Calculated properties

## diamond (carbon), fluorine at an interstitial site (Fᵢ), neutral charge state with 1 unpaired electron
PBEsol results
remark: from a small supercell, whose images affect the defect strongly; rough, as an atom is too loosely held to be harmonic
stretching force constant between F and C (the nearest C): 25.1 eV/Å²
stretching force constant between F and C (the 2nd nearest C): 3.2 eV/Å²
stretching force constant between F and C (the 3rd nearest C): 15.8 eV/Å²
stretching force constant between F and C (the 4th to 5th nearest C): 13.9 eV/Å²